First-principles data

[PBEsol] CuNiTi4 (P4/mmm, #123), Mn_{Ni} defect, on 1 of 4 sublattice sites: substitutional energy = 0.42 eV
[r2SCAN+SOC] Y3NiIn2Ga3 (P31m), Zn substituting for Ga, 1 in 9 (remark: doubtful: it includes the strain energy of another functional's geometry): substitutional energy = 0.27 eV
[r2SCAN+SOC] MoAl4 (Cm), Mg substituting for Mo (10-fold site), 1 in 6 (remark: doubtful: it includes the strain energy of another functional's geometry): substitutional energy = 2.15 eV
[PET-MAD-S 1.6 (machine-learned potential)] Al2GaCa2 (C2/m, #12), Zn_{Ga} defect, on 1 of 6 sublattice sites: substitutional energy = 0.51 eV